Computed values

H_O in low-density a-InGaZnO4 (5.53 g/cm³), mean over sites by HSE06 (relaxed in HSE06) (remark: a learned potential made the glass; not checked against measurements) -> E_a,min of a single metal-to-metal H hop, q = +1 1.45 eV, minimum one-step migration barrier of H from a metal cation to a lattice oxygen, giving OH, in the +1 charge state 1.15 eV
missing oxygen atom in amorphous In-Ga-Zn oxide with In, Ga and Zn in the atomic ratio 4:1:1, mean over 4 sites with 4 In around the O site by HSE06 (remark: a learned potential made the glass; not checked against measurements) -> lowest single-hop barrier, charge +2, vacancy moving 0.67 eV